Simulation summary

Formula, System, Functional, Remark, Binding energy (positive if bound) relative to interstitial H 5.1 Å into the GaN (Fermi level at mid-gap of GaN) [eV], Binding energy (positive if bound) relative to interstitial H 5.1 Å into the GaN (Fermi level at the CBM of GaN) [eV]
C on N's site with added H near the interface of Al2O3 on GaN(0001), "at a depth of 1.5 Å in GaN, measured from interface 1 between its Ga face (0001) and Al2O3", HSE06 hybrid DFT, one site in one model; its depth differs with its charge; not checked against measurements, 1.57, 0.88